Calculated properties

r²SCAN run on wurtzite-phase Al₀.₆₇Sc₀.₃₃N in which 2.08% vacancies on the cation sublattice are compensated by 2.08% vacancies on the nitrogen sublattice, fully relaxed, one Al₃₁Sc₁₆N₄₇ SQS, uniform switching through the layered hexagonal (P6_3/mmc) structure (remark: not checked against measurements) finished: ferroelectric switching barrier = 64.1 meV per formula unit, E_reversed − E_initial (dopants fixed in place) = -3.6 meV per formula unit
r²SCAN run on Mg-doped wurtzite ZnO with Mg on 66.7% of cation sites, (0001) film, in-plane biaxial strain +2%, a single quasi-random Mg₃₂Zn₁₆O₄₈ configuration, best (lowest) unconstrained path found for reversing P in 48 f.u. (remark: not checked against measurements; its saddle is one of uniform reversal) finished: ferroelectric switching barrier = 40.0 meV per formula unit
HSE06 on r2SCAN+rVV10 geometries run on wurtzite GaN with Yb on 8.33% of the cation sites, stress-free, one quasi-random Ga44Yb4N48 cell, lowest unconstrained path found for polarization reversal in 48 formula units (remark: not checked against measurements) finished: ferroelectric switching barrier = 94.1 meV per formula unit
r2SCAN+rVV10 run on polar Pca2₁ ZrO₂ containing Al on 6.25% of cation sites together with compensating O-site vacancies on 1.56% of O sites, (111) film, in-plane biaxial strain +1%, a single quasi-random Zr₃₀Al₂O₆₃ configuration, best (lowest) unconstrained path found for reversing P in 32 f.u. (remark: not checked against measurements) finished: ferroelectric switching barrier = 24.8 meV per formula unit
r2SCAN+rVV10 run on polar Pca2₁ HfO₂ containing Be on 3.12% of cation sites together with compensating O-site vacancies on 1.56% of O sites, stress-free, one Hf₃₁BeO₆₃ SQS, most favourable unconstrained ferroelectric reversal path identified in a cell of 32 f.u. (remark: not checked against measurements) finished: ferroelectric switching barrier = 48.5 meV per formula unit
r2SCAN+rVV10 run on polar Pca2₁ Hf₀.₅Zr₀.₅O₂ with cation-site fractions of 6.25% Ga and 6.25% Ta, fully relaxed, one Hf₁₄Zr₁₄Ga₂Ta₂O₆₄ SQS, uniform shift-across (SA) switching path through Pbcm, O passing through the cation planes (remark: not checked against measurements) finished: ferroelectric switching barrier = 140.7 meV per formula unit, E_reversed − E_initial (dopants fixed in place) = 3.1 meV per formula unit, c-axis spontaneous polarization, half the polarization change on switching = 72.3 μC/cm2
r2SCAN+rVV10 run on Ti-doped polar orthorhombic ZrO₂ (Pca2₁) with Ti on 3.12% of cation sites, stress-free, one Zr₃₁TiO₆₄ SQS, most favourable unconstrained ferroelectric reversal path identified in a cell of 32 f.u. (remark: not checked against measurements; its saddle is one of uniform reversal) finished: ferroelectric switching barrier = 35.8 meV per formula unit
r2SCAN+rVV10 run on Ce-doped polar orthorhombic HfO₂ (Pca2₁) with Ce on 6.25% of cation sites, (111) epitaxial film, biaxial strain of +2%, alloy modelled by one Hf₃₀Ce₂O₆₄ SQS, spatially uniform switching via a tetragonal structure (remark: not checked against measurements) finished: ferroelectric switching barrier = 54.6 meV per formula unit, E_reversed − E_initial (dopants fixed in place) = -2.4 meV per formula unit, c-axis spontaneous polarization, half the polarization change on switching = 46.2 μC/cm2, out-of-plane spontaneous polarization = 26.3 μC/cm2
HSE06 on r2SCAN+rVV10 geometries run on polar orthorhombic (Pca21) HfO2 with Al on 6.25% of the cation sites and compensating vacancies on 1.56% of the O sites, with the dopants filling adjacent cation planes in turn, normal to the polar phase's c axis, stress-free, Hf30Al2O63 cell, lowest unconstrained path found for polarization reversal in 32 formula units (remark: not checked against measurements) finished: ferroelectric switching barrier = 50.6 meV per formula unit
HSE06 on r2SCAN+rVV10 geometries run on Si-doped polar orthorhombic ZrO₂ (Pca2₁) with Si on 6.25% of cation sites, (001) film, -2% biaxial strain, Zr₃₀Si₂O₆₄ SQS cell, homogeneous polarization switching with polar and spacer layers interchanged (remark: not checked against measurements; the path passes a structure below both polar states) finished: ferroelectric switching barrier = 12.3 meV per formula unit
r2SCAN+rVV10 run on wurtzite GaN with Zr on 18.8% of the cation sites and compensating vacancies on 6.25% of the cation sites, stress-free, one quasi-random Ga36Zr9N48 cell, uniform polarization reversal through the layered hexagonal structure (remark: not checked against measurements; includes an atom's hop to another site) finished: ferroelectric switching barrier = 296.2 meV per formula unit, E_reversed − E_initial (dopants fixed in place) = 4.5 meV per formula unit, c-axis spontaneous polarization, half the polarization change on switching = 122.6 μC/cm2
r²SCAN run on polar orthorhombic (Pca21) HfO2 with Ca on 3.12% of the cation sites and compensating vacancies on 1.56% of the O sites, (001) film at 0% biaxial strain, one quasi-random Hf31CaO63 cell, uniform polarization reversal with oxygen crossing the cation planes, through Pbcm (remark: not checked against measurements) finished: ferroelectric switching barrier = 180.2 meV per formula unit, E_reversed − E_initial (dopants fixed in place) = -0.1 meV per formula unit, c-axis spontaneous polarization, half the polarization change on switching = 67.6 μC/cm2
PBEsol run on Pca2_1 ZrO₂:(Al,Sc) with 3.12% Al and 3.12% Sc on the cation sublattice and 1.56% charge-compensating V_O on the O sublattice, at zero stress, one Zr₃₀AlScO₆₃ SQS realization, spatially uniform switching, roles of polar and spacer layers exchanged (remark: not checked against measurements) finished: ferroelectric switching barrier = 37.8 meV per formula unit, E_reversed − E_initial (dopants fixed in place) = 22.3 meV per formula unit, c-axis spontaneous polarization, half the polarization change on switching = 48.5 μC/cm2
LDA run on wurtzite AlN with B on 25% of the cation sites, with the dopants filling whole columns along c, stress-free, Al36B12N48 cell, lowest unconstrained path found for polarization reversal in 48 formula units (remark: not checked against measurements) finished: ferroelectric switching barrier = 94.4 meV per formula unit
PBEsol run on Pca2_1 ZrO₂:(Al,Ce) with 6.25% Al and 3.12% Ce on the cation sublattice and 1.56% charge-compensating V_O on the O sublattice, fully relaxed, one Zr₂₉Al₂CeO₆₃ SQS, uniform shift-across (SA) switching path through Pbcm, O passing through the cation planes (remark: not checked against measurements) finished: ferroelectric switching barrier = 134.7 meV per formula unit, E_reversed − E_initial (dopants fixed in place) = 22.1 meV per formula unit, c-axis spontaneous polarization, half the polarization change on switching = 76.8 μC/cm2
LDA run on polar Pca2₁ HfO₂ containing Sr on 3.12% of cation sites together with compensating O-site vacancies on 1.56% of O sites, (111) thin film, in-plane biaxial strain -1%, one Hf₃₁SrO₆₃ quasirandom supercell, homogeneous ferroelectric switching along the Pbcm path in which O²⁻ penetrates the cation planes (remark: not checked against measurements) finished: ferroelectric switching barrier = 152.5 meV per formula unit, E_reversed − E_initial (dopants fixed in place) = -0.7 meV per formula unit, c-axis spontaneous polarization, half the polarization change on switching = 64.4 μC/cm2
PBEsol run on wurtzite GaN with Sr on 25% of the cation sites and Sn on 25% of the cation sites, stress-free, one quasi-random Ga24Sr12Sn12N48 cell, lowest unconstrained path found for polarization reversal in 48 formula units (remark: not checked against measurements; a structure has almost no gap, so the k-mesh may be too coarse) finished: ferroelectric switching barrier = 42.6 meV per formula unit
LDA run on polar Pca2₁ ZrO₂ with cation-site fractions of 12.5% Sc and 12.5% Ta, stress-free, one Zr₂₄Sc₄Ta₄O₆₄ SQS, most favourable unconstrained ferroelectric reversal path identified in a cell of 32 f.u. (remark: not checked against measurements; the saddle is unconfirmed) finished: ferroelectric switching barrier = 39.1 meV per formula unit
r²SCAN run on wurtzite AlN with In on 25% of the cation sites, with the dopants confined to every second basal plane, stress-free, Al36In12N48 cell, uniform polarization reversal through the layered hexagonal structure (remark: not checked against measurements) finished: ferroelectric switching barrier = 391.4 meV per formula unit, E_reversed − E_initial (dopants fixed in place) = 0.1 meV per formula unit, c-axis spontaneous polarization, half the polarization change on switching = 130.2 μC/cm2
r2SCAN+rVV10 run on w-ZnO, stress-free, lowest unconstrained path found for polarization reversal in 48 formula units (remark: not checked against measurements) finished: ferroelectric switching barrier = 66.9 meV per formula unit
LDA run on La-doped wurtzite Al₀.₇₅Sc₀.₂₅N with La on 16.7% of cation sites, (0001) film, in-plane biaxial strain -2%, a single quasi-random Al₂₈Sc₁₂La₈N₄₈ configuration, best (lowest) unconstrained path found for reversing P in 48 f.u. (remark: not checked against measurements; the path passes a structure below both polar states) finished: ferroelectric switching barrier = 28.9 meV per formula unit
PBEsol run on Mg/Ta co-substituted wurtzite AlN with cation-site fractions of 25% Mg and 12.5% Ta, (0001) film, in-plane biaxial strain +2%, a single quasi-random Al₃₀Mg₁₂Ta₆N₄₈ configuration, best (lowest) unconstrained path found for reversing P in 48 f.u. (remark: not checked against measurements) finished: ferroelectric switching barrier = 50.7 meV per formula unit
LDA run on Sn-doped polar orthorhombic (Pca2_1) Hf₀.₅Zr₀.₅O₂ with Sn on 6.25% of the cation sites and uncompensated vacancies on 1.56% of the O sites, stress-free, one Hf₁₅Zr₁₅Sn₂O₆₃ SQS, most favourable unconstrained ferroelectric reversal path identified in a cell of 32 f.u. (remark: not checked against measurements; may be too low; the saddle is unconfirmed; a path that begins at a vacancy wasn't tried) finished: ferroelectric switching barrier = 47.1 meV per formula unit
LDA run on Ge-doped polar orthorhombic ZrO₂ (Pca2₁) with Ge on 6.25% of cation sites, (001) film, in-plane biaxial strain 0%, a single quasi-random Zr₃₀Ge₂O₆₄ configuration, best (lowest) unconstrained path found for reversing P in 32 f.u. (remark: not checked against measurements) finished: ferroelectric switching barrier = 7.4 meV per formula unit
r²SCAN run on polar orthorhombic (Pca21) HfO2 with Sc on 6.25% of the cation sites and compensating vacancies on 1.56% of the O sites, (001) film at -3% biaxial strain, one quasi-random Hf30Sc2O63 cell, uniform polarization reversal through the tetragonal structure (remark: not checked against measurements) finished: ferroelectric switching barrier = 69.2 meV per formula unit, E_reversed − E_initial (dopants fixed in place) = 7.0 meV per formula unit, c-axis spontaneous polarization, half the polarization change on switching = 57.7 μC/cm2
r2SCAN+rVV10 run on polar Pca2₁ Hf₀.₅Zr₀.₅O₂ containing Pb on 3.12% of cation sites together with compensating O-site vacancies on 1.56% of O sites, stress-free, one Zr₁₆Hf₁₅PbO₆₃ SQS, most favourable unconstrained ferroelectric reversal path identified in a cell of 32 f.u. (remark: not checked against measurements; the saddle is unconfirmed) finished: ferroelectric switching barrier = 48.0 meV per formula unit
r2SCAN+rVV10 run on Y-doped wurtzite Al₀.₇₅Sc₀.₂₅N with Y on 8.33% of cation sites, (0001) film, in-plane biaxial strain -1%, a single quasi-random Al₃₂Sc₁₂Y₄N₄₈ configuration, best (lowest) unconstrained path found for reversing P in 48 f.u. (remark: not checked against measurements) finished: ferroelectric switching barrier = 66.3 meV per formula unit
HSE06 on r2SCAN+rVV10 geometries run on Lu-doped wurtzite AlN with Lu on 16.7% of cation sites, fully relaxed, one Al₄₀Lu₈N₄₈ SQS, uniform switching through the layered hexagonal (P6_3/mmc) structure (remark: not checked against measurements) finished: ferroelectric switching barrier = 204.8 meV per formula unit
LDA run on La-doped wurtzite Al₀.₆₇Sc₀.₃₃N with La on 8.33% of cation sites, (0001) film, in-plane biaxial strain -3%, a single quasi-random Al₂₈Sc₁₆La₄N₄₈ configuration, best (lowest) unconstrained path found for reversing P in 48 f.u. (remark: not checked against measurements) finished: ferroelectric switching barrier = 56.6 meV per formula unit
r²SCAN run on polar orthorhombic (Pca21) ZrO2 with Ba on 3.12% of the cation sites and compensating vacancies on 1.56% of the O sites, (111) film at +1% biaxial strain, one quasi-random Zr31BaO63 cell, uniform polarization reversal with oxygen crossing the cation planes, through Pbcm (remark: not checked against measurements) finished: ferroelectric switching barrier = 142.9 meV per formula unit, E_reversed − E_initial (dopants fixed in place) = 1.2 meV per formula unit, c-axis spontaneous polarization, half the polarization change on switching = 66.8 μC/cm2
r2SCAN+rVV10 run on Mo-doped polar orthorhombic (Pca2_1) HfO₂ with Mo on 6.25% of the cation sites and compensating vacancies on 3.12% of the cation sites, 0 GPa, one Hf₂₉Mo₂O₆₄ quasirandom supercell, spatially uniform +P to −P switching, tetragonal pathway (remark: not checked against measurements; the tetragonal structure is distorted) finished: ferroelectric switching barrier = 64.5 meV per formula unit, E_reversed − E_initial (dopants fixed in place) = 5.2 meV per formula unit, c-axis spontaneous polarization, half the polarization change on switching = 54.0 μC/cm2
HSE06 on r2SCAN+rVV10 geometries run on HfO₂:Sr (Pca2₁, Sr on 6.25% of cation sites, 3.12% of O sites vacant for charge balance), dopants filling adjacent (010) cation planes in turn, stress: 0, cell: Hf₃₀Sr₂O₆₂, polarization switching: homogeneous, path: via tetragonal (remark: not checked against measurements; the tetragonal structure is no minimum here, so the path may pass by others) finished: ferroelectric switching barrier = 92.3 meV per formula unit